First-principles data

According to harmonic transition-state theory on r2SCAN+rVV10//rev-vdW-DF2, loss of one H from BH2OC(CF3)(CHC(CF3)(O))* to form BHOC(CF3)(CHC(CF3)(O))* and H* on rhodium (211) (remark: the same calculation in rev-vdW-DF2 missed its lab check on barriers; the slab's lower magnetic state isn't used) has a log10(k_f/s⁻¹) at 200 °C of 10.9, a log10(k_f/s⁻¹) at 300 °C of 11.4, a log10(k_f/s⁻¹) at 400 °C of 11.7, a lg(k_rev/s⁻¹) at 300 °C, site-normalised, unit coverages of 7.5 and a log10 of the probability of reaction per surface impingement from the gas at 300 °C of 0.0.
According to harmonic transition-state theory on rev-vdW-DF2, the reaction H2O* + Br* → HBr* + OH* on Si-terminated Mo3Si(110) (remark: this method missed its lab check on barriers) has a log10 of the forward rate constant in s⁻¹ at 200 °C, per site at unit coverages of 6.0, a log10 of the forward rate constant in s⁻¹ at 300 °C, per site at unit coverages of 7.1, a log10 of the forward rate constant in s⁻¹ at 400 °C, per site at unit coverages of 8.0 and a lg(k_rev/s⁻¹) at 300 °C, site-normalised, unit coverages of 11.6.
According to harmonic transition-state theory on rev-vdW-DF2, the reaction cyclo[CCCHCHCHCH]* → CCHCHCHCHC* on Ru(0001) (remark: this method missed its lab check on barriers) has a log10(k_f/s⁻¹) at 200 °C of 5.3, a log10(k_f/s⁻¹) at 300 °C of 6.7, a log10(k_f/s⁻¹) at 400 °C of 7.7 and a common logarithm of the rate constant of the back reaction in s⁻¹ at 300 °C of -0.6.
At the harmonic transition-state theory on r2SCAN+rVV10//rev-vdW-DF2 level, TaBr3* → TaBr2* + Br* on the Si-terminated TaSi2(10-12) surface (remark: the same calculation in rev-vdW-DF2 missed its lab check on barriers; the surface itself rearranges) shows a log10(k_f/s⁻¹) at 200 °C of 8.6, a log10(k_f/s⁻¹) at 300 °C of 9.3 and a log10(k_f/s⁻¹) at 400 °C of 9.8.
At the harmonic transition-state theory on rev-vdW-DF2 level, the reaction Ta(N(CH3)2)3(NH2)* → Ta(N(CH3)2)2(NH2)* + N(CH3)2* on N-terminated ε-TaN(10-11) (remark: this method missed its lab check on barriers) shows a log10(k_f/s⁻¹) at 200 °C of 8.1, a log10(k_f/s⁻¹) at 300 °C of 9.2, a log10(k_f/s⁻¹) at 400 °C of 9.9 and a lg(k_rev/s⁻¹) at 300 °C, site-normalised, unit coverages of 1.7.
According to harmonic transition-state theory on r2SCAN+rVV10//rev-vdW-DF2, the dissociation of adsorbed PF2O into adsorbed PF2 and O on Mo(110) (remark: the same calculation in rev-vdW-DF2 missed its lab check on barriers) has a log10(k_f/s⁻¹) at 200 °C of 6.9, a log10(k_f/s⁻¹) at 300 °C of 8.0, a log10(k_f/s⁻¹) at 400 °C of 8.8 and a lg(k_rev/s⁻¹) at 300 °C, site-normalised, unit coverages of 0.0.
According to harmonic transition-state theory on r2SCAN+rVV10//rev-vdW-DF2, Rh–ligand bond breaking in Rh(CH3CH(CH2)CH3)F2* to produce RhF2* + CH3CH(CH2)CH3* on the Al/Rh-terminated RhAl(110) slab (remark: the same calculation in rev-vdW-DF2 missed its lab check on barriers; no saddle, as the path falls straight to the products) has a log10(k_f/s⁻¹) at 200 °C of 3.7, a log10(k_f/s⁻¹) at 300 °C of 5.2, a log10(k_f/s⁻¹) at 400 °C of 6.3 and a lg(k_rev/s⁻¹) at 300 °C, site-normalised, unit coverages of 9.0.
According to harmonic transition-state theory on r2SCAN+rVV10//rev-vdW-DF2, the reaction Ta(N(CH3)2)3* → Ta(N(CH3)2)2* + N(CH3)2* on Al-terminated Al3Ta(110) (remark: the same calculation in rev-vdW-DF2 missed its lab check on barriers) has a log10(k_f/s⁻¹) at 200 °C of 1.7, a log10(k_f/s⁻¹) at 300 °C of 3.8, a log10(k_f/s⁻¹) at 400 °C of 5.2 and a lg(k_rev/s⁻¹) at 300 °C, site-normalised, unit coverages of 2.4.
According to harmonic transition-state theory on r2SCAN+rVV10//rev-vdW-DF2, the dissociation of adsorbed SiI2CH2CHCH2 into adsorbed SiICH2CHCH2 and I on Ni/Si-terminated NiSi(010) (b < a < c setting) (remark: the same calculation in rev-vdW-DF2 missed its lab check on barriers) has a log10(k_f/s⁻¹) at 200 °C of 9.0, a log10(k_f/s⁻¹) at 300 °C of 9.6, a log10(k_f/s⁻¹) at 400 °C of 10.0 and a lg(k_rev/s⁻¹) at 300 °C, site-normalised, unit coverages of 6.3.
According to harmonic transition-state theory on rev-vdW-DF2, the splitting of adsorbed MoOCl2 into adsorbed MoOCl and one chlorine adatom on the silicon-terminated (10-11) plane of hexagonal MoSi2 (remark: this method missed its lab check on barriers) has a log10(k_f/s⁻¹) at 200 °C of 3.2, a log10(k_f/s⁻¹) at 300 °C of 4.9, a log10(k_f/s⁻¹) at 400 °C of 6.1 and a lg(k_rev/s⁻¹) at 300 °C, site-normalised, unit coverages of 4.7.
According to harmonic transition-state theory on r2SCAN+rVV10//rev-vdW-DF2, the reaction CH2C(C)CH* → CH2CC* + CH* on Al-terminated RuAl(100) precovered with 1.9 tmm per nm² (1.07 nm² cell, tmm: trimethylenemethane) (remark: the same calculation in rev-vdW-DF2 missed its lab check on clean surfaces' barriers; the barrier may be far too high, as the path may not begin at the reactant's lowest pose) has a log10(k_f/s⁻¹) at 200 °C of 1.4, a log10(k_f/s⁻¹) at 300 °C of 3.6, a log10(k_f/s⁻¹) at 400 °C of 5.0 and a lg(k_rev/s⁻¹) at 300 °C, site-normalised, unit coverages of 2.4.
According to harmonic transition-state theory on r2SCAN+rVV10//rev-vdW-DF2, the reaction Ir(C2H4)2(Cp)* + O* → Ir(cyclo[CCHCHCHCH])(C2H4)2* + OH* on Ir(211) (remark: the same calculation in rev-vdW-DF2 missed its lab check on barriers) has a log10 of the forward rate constant in s⁻¹ at 200 °C, per site at unit coverages of 2.6, a log10 of the forward rate constant in s⁻¹ at 300 °C, per site at unit coverages of 4.6, a log10 of the forward rate constant in s⁻¹ at 400 °C, per site at unit coverages of 6.0 and a lg(k_rev/s⁻¹) at 300 °C, site-normalised, unit coverages of -13.8.
According to harmonic transition-state theory on rev-vdW-DF2, the SiFN(CH3)2* → SiN(CH3)2* + F* step on the Si-terminated IrSi(011) slab (axes b < a < c) (remark: this method missed its lab check on barriers) has a log10(k_f/s⁻¹) at 200 °C of 4.3, a log10(k_f/s⁻¹) at 300 °C of 6.0, a log10(k_f/s⁻¹) at 400 °C of 7.2 and a lg(k_rev/s⁻¹) at 300 °C, site-normalised, unit coverages of 9.0.
At the harmonic transition-state theory on r2SCAN+rVV10//rev-vdW-DF2 level, surface decomposition of CH2NH* to CH2N* + H* on the Si termination of tetragonal-phase WSi2(112) (remark: the same calculation in rev-vdW-DF2 missed its lab check on barriers) shows a log10(k_f/s⁻¹) at 200 °C of -0.2, a log10(k_f/s⁻¹) at 300 °C of 2.1, a log10(k_f/s⁻¹) at 400 °C of 3.7, a lg(k_rev/s⁻¹) at 300 °C, site-normalised, unit coverages of -1.2 and a log10 of the probability of reaction per surface impingement from the gas at 300 °C of 0.0.
According to harmonic transition-state theory on RPBE//rev-vdW-DF2, Cp–SiI3 bond scission in adsorbed cyclo[CH(SiI3)CHCHCHCH] on Ni-terminated δ-Ni2Si(100) (both fragments adsorbed, axes b < a < c) has a log10(k_f/s⁻¹) at 200 °C of 8.2, a log10(k_f/s⁻¹) at 300 °C of 9.2, a log10(k_f/s⁻¹) at 400 °C of 9.9, a lg(k_rev/s⁻¹) at 300 °C, site-normalised, unit coverages of -4.9 and a log10 of the probability of reaction per surface impingement from the gas at 300 °C of -5.5.
According to harmonic transition-state theory on optB88-vdW//rev-vdW-DF2, the decomposition of adsorbed Al(acac)I2 to adsorbed AlI2 and an adsorbed acetylacetonate ligand on the Al/Ir-terminated (110) surface of IrAl (acac: acetylacetonate) (remark: the same calculation in rev-vdW-DF2 missed its lab check on barriers; the barrier may be far too high, as the path may not begin at the reactant's lowest pose; DFT didn't follow the whole path) has a log10(k_f/s⁻¹) at 200 °C of 3.1, a log10(k_f/s⁻¹) at 300 °C of 4.8, a log10(k_f/s⁻¹) at 400 °C of 6.1, a lg(k_rev/s⁻¹) at 300 °C, site-normalised, unit coverages of 10.1 and a log10 of the probability of reaction per surface impingement from the gas at 300 °C of 0.0.